We ran r2SCAN on Ca12BiP2Sb3O3 (Fmm2, orthorhombic) (remark: doubtful: it includes the strain energy of another functional's geometry) and found that its energy of mixing from Ca4BiSbO and Ca4PSbO in the I4mm structure is 5.095 meV/atom.